Simulation summary

compound, symmetry, system, theory, remark, isotropic surface stress f (tensile positive) [N/m]
Ba3CoC3N3 (11-20), #176, "terminated by N over Ba, CN and Ba", DFT (r2SCAN), -, 0.7
VNb3O8 (010), #8, terminated by VNb3O8 over VNb3O8, DFT (r2SCAN), -, 1.7
Bi2Ca2O5 (100), #2, terminated by Bi over O, DFT (r2SCAN), -, 0.5
wolframite-type MgWO4, P2/c, "(011) surface, ending in O over Mg", DFT (r2SCAN), -, 0.8
Sn2Au2Sr (100), #129, terminated by Sn2Au2Sr over Sn2Au2Sr, DFT (r2SCAN), -, 1.5
CoAg6F12 (0001), #148, terminated by 3 F over 3 F and 3 Ag, DFT (r2SCAN), -, 0.5
Bi2ZnSr2 (010), #72, terminated by Sr over Bi, r2SCAN+rVV10, -, 0.5
Nb3Sc2Si4 (001), #62, "terminated by half a plane of Nb over 2 Si, Si, Si, Sc2Nb2, Sc2Nb2, Si, Si, 2 Si, 2 Nb and 2 Si", DFT (r2SCAN), -, 1.3
InSiSe3, P-31m, "(10-12) surface, ending in Se over Se, InSi, Se and Se", r2SCAN+rVV10, -, 0.3
Cs3SbS4·H2O (001), #14, terminated by Cs over S, r2SCAN+rVV10, -, 0.1
WHoB4 (100), #55, "terminated by B (out of HoWB) over B, HoW (out of HoWB) and B", DFT (r2SCAN), 4f levels left out, 1.2
theta-Ga2Cu (100), -, terminated by half a plane of Ga over Cu, DFT (r2SCAN), -, 1.0